Calculated properties

Within DFT (PBEsol), a free-standing 2D crystal of ordered Sn0.5Ge0.5STe0.25Se0.75 (+0.8% in-plane biaxial strain) is found to have a strain energy per atom of 1.217 meV atom⁻¹ and an average in-plane stress (tensile positive) of 0.725 N/m.
InGa5As6 (Pmm2) (under +4.5% shear between [001] and [100]) was studied in DFT (PBEsol), where its strain energy per atom equals 7.384 meV atom⁻¹ and its stress in shear equals 2.220 GPa.
Within CHGNet 0.3.0 (machine-learned potential), otavite (CdCO3) (R-3c) (+4.5% biaxial strain in the (0001) plane, other dimensions held) is found to have a strain energy per atom of 28.41 meV atom⁻¹ and an average in-plane stress (σxx + σyy)/2 (tensile > 0) of 7.772 GPa.
Within DFT-LDA, NbMnCoAl (F-43m) (-1.5% biaxial (001) strain at constant perpendicular cell length) is found to have a strain energy per atom of 9.978 meV atom⁻¹ and an average in-plane stress (σxx + σyy)/2 (tensile > 0) of -8.755 GPa.
Within HSE06 hybrid DFT, GeScSb3S7 (P3m1) (-3% uniaxial deformation along [0001], cell otherwise fixed) (remark: doubtful: it includes the strain energy of another functional's geometry) is found to have a strain energy per atom of 3.689 meV atom⁻¹.
Within DFT (PBEsol), ordered Sn1.5Ge0.5SiN4 (Pm) (-0.75% (010) biaxial strain) is found to have a strain energy per atom of 1.618 meV atom⁻¹ and an average in-plane stress (σxx + σyy)/2 (tensile > 0) of -2.335 GPa.
Within SevenNet-l3i5 (machine-learned potential), YNbCoAu (Amm2) (+1.5% uniaxial strain parallel to [001]) is found to have a strain energy per atom of 0.334 meV atom⁻¹ and a uniaxial normal stress (compression negative) of 0.371 GPa.
Within rigid-ion Morse (force field), MgSiO3 (Pbcn) (-1.5% (010) biaxial strain) is found to have a strain energy per atom of 3.372 meV atom⁻¹ and an average in-plane stress (σxx + σyy)/2 (tensile > 0) of -3.321 GPa.